Computed values

the water-solvated [Co(C2H4NO2)(OH)(H2O)3] complex (octahedral, quartet, ligand bound by 1 amine N and 1 carboxyl O; ligand, in any protonation state: glycinate) was studied in B3LYP-D4/C-PCM with no outer waters, where its d(Co–O_carboxyl) equals 2.108 angstrom, its Co–N(amine) distance equals 2.157 angstrom, its r(Co-OH) equals 1.957 angstrom, its shortest bond distance between cobalt and an aqua ligand equals 2.226 angstrom and its maximum Co–O(water) bond length equals 2.248 angstrom.
Within B3LYP-D4/C-PCM with no outer waters, the water-solvated [Co(C4H5NO4)(H2O)3] complex (octahedral, quartet, ligand bound by 1 amine N and 2 carboxyl O; ligand, in any protonation state: iminodiacetate) is found to have a d(Co–O_carboxyl) of 2.066 angstrom, a Co–N(amine) distance of 2.159 angstrom, a shortest bond distance between cobalt and an aqua ligand of 2.144 angstrom and a maximum Co–O(water) bond length of 2.170 angstrom.
aqueous [Co(C3H6NO3)(H2O)4]⁺ (octahedral, quartet, ligand bound by 1 amine N and 1 carboxyl O, protonated at alcohol O; ligand, in any protonation state: L-serinate) was studied in B3LYP-D4/C-PCM with no outer waters, where its d(Co–O_carboxyl) equals 2.067 angstrom, its Co–N(amine) distance equals 2.132 angstrom, its shortest bond distance between cobalt and an aqua ligand equals 2.139 angstrom and its maximum Co–O(water) bond length equals 2.156 angstrom.
the water-solvated [Co(C3H5NO2S)(H2O)3] complex (octahedral, quartet, ligand bound by 1 amine N, 1 carboxyl O and 1 thiol S; ligand, in any protonation state: L-cysteinate) was studied in B3LYP-D4/C-PCM with no outer waters, where its d(Co–O_carboxyl) equals 2.137 angstrom, its Co–N(amine) distance equals 2.155 angstrom, its bond length from Co to the ligand's thiol S equals 2.365 Å, its shortest bond distance between cobalt and an aqua ligand equals 2.197 angstrom and its maximum Co–O(water) bond length equals 2.208 angstrom.